First-principles data

Within MEAM (force field), MnFe<sub>2</sub>Ni<sub>9</sub> [P-3m1] ((0001)-plane biaxial strain: -3%) is found to have a ΔE vs. the undeformed cell of 25.32 meV atom⁻¹ and an average of the two in-plane principal stresses (tension taken as positive) of -12.98 GPa.

PtOTe [P3m1] was studied in rev-vdW-DF2, where its cell volume per atom equals 16.5 Å3/atom.

ordered W<sub>0.5</sub>Mo<sub>0.5</sub>Te<sub>2</sub> [P2<sub>1</sub>/m] (+3.6% [100] uniaxial strain) was studied in PBE+D3(BJ) (remark: doubtful: the average over energy may be far from the value at the Fermi level itself, and can even change the other way), where its density of states N(E) averaged over approximately E<sub>F</sub> ± 0.4 eV equals 0.377 states/eV per atom.

Within PBE+D3(BJ), ordered Zr<sub>0.5</sub>Hf<sub>0.5</sub>S<sub>1.5</sub>Se<sub>0.5</sub> [P3m1] is found to have a calculated band gap E<sub>g</sub> of 0.40 eV.

Within GGA-PBEsol, K3Cl2Br [I4/mmm] is found to have an isotropic shear modulus μ (Hill approximation) of 9.27 GPa, a Hill-averaged Young's modulus of 23.58 GPa, an elastic tensor component C<sub>11</sub> of 28.80 GPa, an elastic tensor component C<sub>12</sub> of 17.00 GPa and an elastic tensor component C<sub>13</sub> of 5.59 GPa.

Within GGA-PBE, FeNi2Sn3 [Cmmm] (remark: without LO-TO splitting) is found to have a highest Γ-point phonon frequency of 261 cm⁻¹.

SnSi3Ge4 [P3m1] was studied in SevenNet-0 (machine-learned potential), where its formation energy per atom equals 0.04 eV per atom.

MgPb [P6<sub>3</sub>/mmc] (in the PtPb lattice) was studied in GGA-PBEsol, where its ρλ figure of merit for basal-plane transport equals 9.823 10⁻¹⁶ Ω m² and its ρ × λ parallel to the c axis equals 9.166 10⁻¹⁶ Ω m².

In<sub>4</sub>C<sub>2</sub>Ge [R3m] was studied in r2SCAN+rVV10, where its density of states N(E) averaged over approximately E<sub>F</sub> ± 0.2 eV equals 0.282 states/eV per atom.

ordered Sn<sub>0.125</sub>Ge<sub>0.875</sub> [Pmm2] ((001)-plane biaxial strain: -1.6%) was studied in GFN1-xTB (tight binding), where its ΔE vs. the undeformed cell equals 4.963 meV atom⁻¹ and its average of the two in-plane principal stresses (tension taken as positive) equals -1.895 GPa.

Within GGA-PBEsol, Sr<sub>2</sub>BN<sub>2</sub>Br [R-3m] ((0001)-plane biaxial strain: -2%) is found to have an ε<sub>s</sub> of 7.6.

Within PET-OMat-S (machine-learned potential), NiW<sub>2</sub> [Fm-3m] is found to have a frequency of the lowest Γ-point optical mode (negative values denote imaginary frequencies) of 127.5 cm⁻¹.

ordered AgCl<sub>0.5</sub>Br<sub>0.5</sub> [R-3m] ((0001)-plane biaxial strain: +3%) was studied in GGA-PBE (remark: doubtful), where its average electronic part of the relative permittivity equals 5.425.

Within LDA, Sr<sub>2</sub>HfGeO<sub>6</sub> [Fm-3m] is found to have an average electronic part of the relative permittivity of 4.338, an isotropically averaged refractive index n(λ → ∞) of 2.083 and an optical anisotropy Δn (n<sub>e</sub> − n<sub>o</sub>) of 0.000.

Si2N2O [Cmc21] (+3% shear strain between [001] and [100]) was studied in HSE06@PBE, where its calculated band gap E<sub>g</sub> equals 6.38 eV.

Within GGA-PBEsol, tetragonal gamma-LiAlO<sub>2</sub> ((001)-plane biaxial strain: -1.6%) (remark: without LO-TO splitting) is found to have a highest Γ-point phonon frequency of 841 cm⁻¹.

Within r²SCAN, ZrNi<sub>6</sub>Si<sub>6</sub> [P6/mmm] is found to have a cell volume per atom of 12.1 Å3/atom.

ordered PbS<sub>0.5</sub>Te<sub>0.5</sub> [Pmm2] ((100)-plane biaxial strain: +1.5%) was studied in r²SCAN, where its distance from sulfur to the furthest atom in its first coordination sphere equals 3.620 angstrom and its ε<sub>⊥</sub> (normal to the (100) plane) equals -1.014 %.

SrTiO<sub>3</sub> [Amm2] was studied in GGA-PBEsol, where its frequency of the lowest Γ-point optical mode (negative values denote imaginary frequencies) equals -25.33 cm⁻¹, its average electronic part of the relative permittivity equals 6.240 and its isotropically averaged refractive index n(λ → ∞) equals 2.498. When SrTiO3 (Pm-3m) is measured, the electronic permittivity is 6.1 (refractive index squared). When SrTiO3 (cubic perovskite, Pm-3m) is measured, the refractive index is 2.38 (at 633 nm, 298 K).

YBa2Cu3O7 [Pmmm] (+3% uniaxial strain along [100]) was studied in r²SCAN (remark: doubtful), where its ΔE vs. the undeformed cell equals 4.894 meV atom⁻¹.

monoclinic Ba<sub>2</sub>BiTaO<sub>6</sub> was studied in TPSS, where its effective mass of electrons equals 0.48 mₑ.

Within GGA-PBE, Fe2Co2N [P4/mmm] (-1.2% biaxial strain in the (001) plane) is found to have a cell volume per atom of 10.4 Å3/atom.

Within GGA-PBE, rocksalt YSb [Fm-3m] (in the YBi lattice) is found to have a nearest-neighbor distance averaged over all atoms of 3.165 angstrom and a mean distance d<sub>avg</sub> of the 6 nearest atoms from the Sb site of 3.165 angstrom.

HfZrSi2O8 [I-4] (on the lattice of HfZrGe2O8) was studied in revPBE, where its calculated min. direct gap equals 4.220 eV.